First-principles data

hybrid DFT (HSE06) predicts that the (110) Hf2Ta2NbC5 surface [I4/mmm] (9.0 Å slab) has a calculated band gap of 0.0 eV.